First-principles data

1. Al₄As₃In₂N₃ [#156], applied [0001]–[1-100] shear of +3%: GGA-PBEsol average DOS within approximately ±0.4 eV of the Fermi level 0.120 states/eV per atom, total energy per atom referenced to zero strain 1.282 meV per atom, τ 0.843 GPa
2. AgCuLiTaTe₄ [#16]: r2SCAN meta-GGA (remark: doubtful) hole effective mass (harmonic mean over directions) 0.611 m_e
3. magnesium dichloride, 2D form: r2SCAN meta-GGA (remark: without LO-TO splitting) highest-frequency Γ mode without LO–TO splitting 401 cm⁻¹
4. FeTa₂W [#123], non-spin-polarized: WC average DOS within approximately ±0.4 eV of the Fermi level 0.809 states/eV per atom
5. GeNi₉Sb₂ [#123]: HSE06 hybrid DFT V/N 12 Å³ per atom
6. Cu₂MnSSe₃Si [#8], same cell size and shape as Cu₂CdSiSSe₃: r2SCAN meta-GGA elastic Debye temperature θ_D 289.5 K
7. CuMoRuW [#25]: OFR2 average DOS within approximately ±0.2 eV of the Fermi level 0.740 states/eV per atom, average band velocity magnitude at E_F 3.992 10⁵ m/s
8. SiN2 [Pa-3]: DFT-LDA (remark: doubtful) hole effective mass (harmonic mean over directions) 0.716 m_e
9. Ga₄Rh₂Zr₃ [#174], under 4 GPa: r2SCAN meta-GGA dilatation ΔV/V -2.554 %
10. CdPb₂Se₄Sn [#166]: SevenNet-l3i5 (machine-learned potential) ΔE_f -0.5 eV atom⁻¹
11. AsLuO₆Sr₂ [#12]: MACE-MPA-0 (machine-learned potential) V/N 13 Å³ per atom
12. BaLa₂O₄ [#63], uniaxially strained by +1.5% along [100], zero transverse strain: vdW-DF-C09 conduction-band effective mass 0.75 m_e